First-principles data

CuSn (space group I4/mmm) by DFT-PBEsol -> mean density of states in a window of roughly ±0.2 eV centred on E_F 0.351 states/eV per atom, mean Fermi speed 10.23 10⁵ m/s
PdAu (space group R-3m) by TPSS -> mean density of states in a window of roughly ±0.2 eV centred on E_F 0.681 states/eV per atom, mean Fermi speed 4.945 10⁵ m/s
V3B4 (space group Immm) by SCAN+rVV10 -> mean density of states in a window of roughly ±0.2 eV centred on E_F 0.389 states/eV per atom
Hf7Ru (space group I4/mmm) by DFT-r2SCAN -> mean density of states in a window of roughly ±0.2 eV centred on E_F 1.286 states/eV per atom
Cu6GaSb (space group Pmm2) by r2SCAN+rVV10 -> mean density of states in a window of roughly ±0.2 eV centred on E_F 0.259 states/eV per atom
AgNiS2 (space group P6_3/mmc), biaxially strained by +2.25% in the (0001) plane, cell otherwise fixed by MS2 -> mean density of states in a window of roughly ±0.2 eV centred on E_F 0.674 states/eV per atom
RhAgNiAl5 (space group P3m1) by DFT-HSE06 -> mean density of states in a window of roughly ±0.2 eV centred on E_F 0.183 states/eV per atom
CoPt2Cu2 (space group P-3m1), [0001] axis strained uniaxially by +2.4% by AM05 -> mean density of states in a window of roughly ±0.2 eV centred on E_F 0.805 states/eV per atom, spin polarization near the Fermi level -54.97 %, maximum site-projected spin moment 1.830 μ_B